Simulation summary

PBEsol gives a freestanding sheet of TiSnSe4 (+3.2% in-plane biaxial strain) an electron work function of 5.98 eV.
HSE06 gives a freestanding sheet of ZrVSe2Te2 (+2.4% in-plane biaxial strain) (remark: doubtful: this k-mesh is coarse for a metal) an electron work function of 5.59 eV.
HSE06 gives a freestanding sheet of SnSSe (cell parameters taken from WSSe) (remark: doubtful: this k-mesh is coarse for a metal) an electron work function of 5.57 eV.
PBEsol gives a freestanding sheet of PbTl2GeTe2 (uniaxially strained by +2.4% along a shortest lattice vector, transverse dimensions unchanged) (remark: doubtful) an electron work function of 5.20 eV.
PBE predicts that a sheet of NbSnS4 (remark: doubtful) has an electron work function of 5.52 eV.
PBEsol gives a sheet of FeCrO4 (-1.5% uniaxial strain in its plane, at right angles to a shortest lattice vector) an electron work function of 7.04 eV.
r2SCAN predicts that a freestanding sheet of HfMoTe4 has an electron work function of 5.37 eV.
PBE predicts that a freestanding sheet of CuSnO2 has an electron work function of 4.94 eV.
PBEsol predicts that a sheet of HfNbSeSTe2 (+4.8% uniaxial strain in its plane, at right angles to a shortest lattice vector, other dimensions held) has an electron work function of 4.82 eV.
PBEsol predicts that a sheet of CoCrS2Br2 (remark: doubtful) has an electron work function of 5.55 eV.
HSE03 gives a freestanding sheet of WSSe (remark: doubtful) an electron work function of 4.24 eV.
PBE gives a freestanding sheet of MoTe2 (+1.6% in-plane biaxial strain) an electron work function of 4.53 eV.
PBE gives a freestanding sheet of NbSe2 (+1% in-plane biaxial strain) an electron work function of 5.57 eV.
r2SCAN predicts that a freestanding sheet of GaSbTe3 has an electron work function of 5.12 eV.
PW91 gives a freestanding sheet of TaWS4 (+3% uniaxial strain along the shortest lattice vector) an electron work function of 5.90 eV.
r2SCAN predicts that a sheet of NbO2 (+1.6% uniaxial strain along a shortest lattice vector) (remark: doubtful: the cells may differ in a second way, such as a distortion that only some of them made, so their differences needn't come from the stated change) has an electron work function of 7.15 eV.
PBEsol gives a freestanding sheet of SnTeSe (cell parameters taken from WTeSe) (remark: doubtful) an electron work function of 4.43 eV.
HSE06 predicts that a freestanding sheet of ZrTiTe4 (+1.2% in-plane biaxial strain) has an electron work function of 4.87 eV.
PBEsol gives a freestanding sheet of VTe2 an electron work function of 5.06 eV.
HSE06 predicts that a sheet of AuF2 (remark: doubtful: this k-mesh is coarse for a metal) has an electron work function of 6.43 eV.
PBEsol predicts that a freestanding sheet of NiTa2S4 (cell parameters taken from LiTa2S4) has an electron work function of 5.62 eV.
HSEsol predicts that a freestanding sheet of HfTe2 (remark: doubtful: this k-mesh is coarse for a metal) has an electron work function of 4.76 eV.
HSE06 predicts that a freestanding sheet of GeSc2SeTe3 (remark: doubtful) has an electron work function of 5.04 eV.
SCAN gives a freestanding sheet of C (-1.6% in-plane biaxial strain) (remark: doubtful) an electron work function of 4.08 eV.